Task: estimate the PET-OMat-S (machine-learned potential) result for trigonal V3W4N7 (vanadium tungsten nitride) (No. 156) (under uniaxial strain of -1.6% in the [0001] direction).
Answer: total energy per atom referenced to zero strain 4.480 meV atom⁻¹ and uniaxial stress (tension positive) -9.423 GPa

Task: estimate the PET-OMAD-S+D3(BJ) (machine-learned potential) result for tetragonal Y3Ge6N11 (No. 100) (+0.5% biaxial strain parallel to (001)).
Answer: total energy per atom referenced to zero strain 0.366 meV atom⁻¹ and half-trace of the in-plane stress tensor (compression negative) 0.850 GPa

Q: What does Stillinger-Weber (force field) give for orthorhombic CdHgTe2 (cadmium mercury telluride) (No. 26) (under uniaxial strain of +2.4% in the [100] direction)?
A: The total energy per atom referenced to zero strain is 2.789 meV atom⁻¹ and the uniaxial stress (tension positive) is 1.104 GPa.

Task: estimate the PET-OMAD-S (machine-learned potential) result for orthorhombic SiGeO4 (No. 65) (under uniaxial strain of +3% in the [001] direction).
Answer: total energy per atom referenced to zero strain 10.98 meV atom⁻¹ and uniaxial stress (tension positive) 13.44 GPa

Task: estimate the DFT (PBEsol) result for orthorhombic intermetallic Ca2AgSn (No. 38) (+2.4% biaxial strain parallel to (100)).
Answer: total energy per atom referenced to zero strain 5.923 meV atom⁻¹ and half-trace of the in-plane stress tensor (compression negative) 1.576 GPa

Q: What does DFT (r2SCAN) give for a sheet of WAsBr (+1% biaxial strain in its plane)?
A: The total energy per atom referenced to zero strain is 2.206 meV atom⁻¹ and the mean in-plane 2D stress (positive = tensile) is 1.200 N/m.

Q: What does rigid-ion Morse (force field) give for cubic perovskite calcium titanate (ε_biax = +2% in the (001) plane, all other strains zero)?
A: The total energy per atom referenced to zero strain is 10.91 meV atom⁻¹ and the half-trace of the in-plane stress tensor (compression negative) is 7.257 GPa.

Task: estimate the DFT (PBE) result for monoclinic B6AlSb7 (No. 8) (under uniaxial strain of -1.2% in the [100] direction).
Answer: total energy per atom referenced to zero strain 1.262 meV atom⁻¹ and uniaxial stress (tension positive) -1.669 GPa

Q: What does PET-OMat-S (machine-learned potential) give for monoclinic Zn4S3Se (No. 6) (under uniaxial strain of +1.5% in the [001] direction)?
A: The total energy per atom referenced to zero strain is 1.187 meV atom⁻¹ and the uniaxial stress (tension positive) is 1.232 GPa.

Q: What does MACE-MPA-0 (machine-learned potential) give for a free-standing 2D crystal of vanadium diselenide (VSe2) (+3% uniaxial strain along the shortest lattice vector)?
A: The total energy per atom referenced to zero strain is 4.924 meV atom⁻¹ and the uniaxial stress (tension positive) is 1.592 N/m.

Q: What does PET-OMAD-S (machine-learned potential) give for monoclinic Li2HfMoO6 (lithium hafnium molybdenum oxide) (No. 5) (-1.6% biaxial strain parallel to (010))?
A: The total energy per atom referenced to zero strain is 2.424 meV atom⁻¹ and the half-trace of the in-plane stress tensor (compression negative) is -2.130 GPa.

Q: What does DFT (PBE) give for a sheet of SnPt2Se6 (+1% biaxial strain in its plane)?
A: The total energy per atom referenced to zero strain is 2.214 meV atom⁻¹ and the mean in-plane 2D stress (positive = tensile) is 0.833 N/m.

Q: What does vdW-DF2 give for C (R-3m) (+2.4% biaxial strain in the (0001) plane, other dimensions held)?
A: The total energy per atom referenced to zero strain is 34.13 meV atom⁻¹ and the half-trace of the in-plane stress tensor (compression negative) is 23.81 GPa.

Task: estimate the DFT (PBE) result for orthorhombic BC2N (No. 25) (under uniaxial strain of +3% in the [010] direction).
Answer: total energy per atom referenced to zero strain 13.28 meV atom⁻¹ and uniaxial stress (tension positive) 23.48 GPa

Task: estimate the PET-OMAD-S+D3(BJ) (machine-learned potential) result for KNaPt4Se3S3 (Cm) (+0.8% biaxial strain in the (001) plane).
Answer: total energy per atom referenced to zero strain 0.749 meV atom⁻¹ and half-trace of the in-plane stress tensor (compression negative) 0.715 GPa

Task: estimate the GFN1-xTB (tight binding) result for monoclinic Ga3AlO6 (gallium aluminum oxide) (No. 8) (under uniaxial strain of +1.5% in the [001] direction).
Answer: total energy per atom referenced to zero strain 1.324 meV atom⁻¹ and uniaxial stress (tension positive) 2.553 GPa

Task: estimate the DFT-LDA result for tetragonal SnPbSeTe (No. 123) (under uniaxial strain of -3% in the [001] direction).
Answer: total energy per atom referenced to zero strain 13.23 meV atom⁻¹ and uniaxial stress (tension positive) -5.178 GPa

Q: What does PET-OMat-S (machine-learned potential) give for a free-standing 2D crystal of WMoSe4 (tungsten molybdenum selenide) (+0.8% uniaxial strain along the shortest lattice vector)?
A: The total energy per atom referenced to zero strain is 0.594 meV atom⁻¹ and the uniaxial stress (tension positive) is 0.744 N/m.

Q: What does DFT (PBEsol) give for hexagonal Ge3Si3N8 (No. 174) (-1% biaxial strain parallel to (0001))?
A: The total energy per atom referenced to zero strain is 3.478 meV atom⁻¹ and the half-trace of the in-plane stress tensor (compression negative) is -4.746 GPa.

Task: estimate the PET-MAD-S 1.6 (machine-learned potential) result for monoclinic InGa2AlP4 (indium gallium aluminum phosphide) (No. 8) (-2% biaxial strain parallel to (010)).
Answer: total energy per atom referenced to zero strain 8.915 meV atom⁻¹ and half-trace of the in-plane stress tensor (compression negative) -3.363 GPa

Task: estimate the PET-OMat-S (machine-learned potential) result for rhombohedral Co3Ni2Si10 (cobalt nickel silicide) (No. 166) (ε_biax = -4.5% in the (11-20) plane, all other strains zero).
Answer: total energy per atom referenced to zero strain 70.99 meV atom⁻¹ and half-trace of the in-plane stress tensor (compression negative) -21.50 GPa

Task: estimate the DFT-LDA result for rhombohedral ScInO3 (scandium indium oxide) (No. 161) (-4.5% biaxial strain parallel to (0001)).
Answer: total energy per atom referenced to zero strain 53.79 meV atom⁻¹ and half-trace of the in-plane stress tensor (compression negative) -16.40 GPa

Task: estimate the DFT (PBE) result for a sheet of Ta3S5Te (+2% biaxial strain in its plane).
Answer: total energy per atom referenced to zero strain 8.798 meV atom⁻¹ and mean in-plane 2D stress (positive = tensile) 2.014 N/m

Q: What does GFN1-xTB (tight binding) give for a sheet of PtSe2 (-1% biaxial strain in its plane)?
A: The total energy per atom referenced to zero strain is 1.745 meV atom⁻¹ and the mean in-plane 2D stress (positive = tensile) is -0.708 N/m.